Simulation summary

Nb3Mo3RuCu intermetallic in Pmm2 | HSEsol | DOS near E_F (about ±0.2 eV) 0.580 states/eV per atom
Ga6InAs5Sb2 in Imm2, at 4.5 GPa | DFT-HSE06 | computed band gap 0.9 eV
Ga2SeTe2 in Cc, -1.5% biaxial strain in the (010) plane | DFT-PBEsol (remark: doubtful) | average electronic part of the relative permittivity 10.19 | polarization-averaged long-wavelength refractive index 3.193
Ba2Pt2ZnCd in C2/m | DFT-PBEsol | DOS near E_F (about ±0.4 eV) 0.450 states/eV per atom | Γ-point frequency of the computational cell's topmost phonon branch 184.9 cm^-1 | mixing enthalpy with respect to P63/mmc BaPtZn and P63/mmc BaPtCd -0.669 meV atom⁻¹
3R-NbSe2 in R3m | PBEsol+DMFT | maximum PM-phase persistent d-shell moment 0.289 Bohr magnetons | largest instantaneous d-shell magnetic moment 1.710 Bohr magnetons | quasiparticle mass enhancement 1.205
strontium lithium oxide (SrLi2O2) in I4_1/amd | DFT-PBEsol | lowest optical-branch frequency at the BZ center (negative for an imaginary mode) -104.1 cm^-1 | average electronic part of the relative permittivity 3.533 | polarization-averaged long-wavelength refractive index 1.880 | birefringence (n_e − n_o) -0.052
RuNiAgAl2 in I4mm, +2.25% biaxial strain in the (001) plane | r2SCAN+rVV10 (remark: doubtful: the average over energy may be far from the value at the Fermi level itself, and can even change the other way) | DOS near E_F (about ±0.2 eV) 0.389 states/eV per atom
titanium selenide (Ti2Se3) in R-3c, +1% biaxial strain in the (0001) plane, other dimensions held | DFT-HSE06 (remark: doubtful) | computed band gap 1.0 eV
In8PAs5Sb2 in R3m | DFT-r2SCAN (remark: without LO-TO splitting) | highest optical phonon frequency at Γ 310 cm^-1
La2B2O4SeS in Cm | r2SCAN+D3(BJ) | computed minimum vertical band gap 3.332 eV
SbNO in Cc, +1% biaxial strain in the (001) plane, other dimensions held | BEEF-vdW (remark: without LO-TO splitting) | highest optical phonon frequency at Γ 812 cm^-1
Ir2CuPtAl4 in C222 | PET-OMAD-S (machine-learned potential) | transverse sound velocity v_t of the polycrystalline aggregate 2.784 km s⁻¹ | Debye temperature (elastic) 387.1 K
PdV intermetallic in Pm-3m | DFT-HSE06 (remark: without LO-TO splitting) | highest optical phonon frequency at Γ 168 cm^-1
Hg5Mg2STe6 in R3m | DFT-r2SCAN | lowest optical-branch frequency at the BZ center (negative for an imaginary mode) 13.10 cm^-1
Zn2AcPN4 in I-42m, +0.75% biaxial strain in the (100) plane | DFT-r2SCAN | lowest optical-branch frequency at the BZ center (negative for an imaginary mode) 144.0 cm^-1 | average electronic part of the relative permittivity 6.121 | polarization-averaged long-wavelength refractive index 2.474
Mn2CoZn intermetallic in P4mm, -1.5% biaxial strain in the (100) plane | DFT-r2SCAN | lowest optical-branch frequency at the BZ center (negative for an imaginary mode) 167.6 cm^-1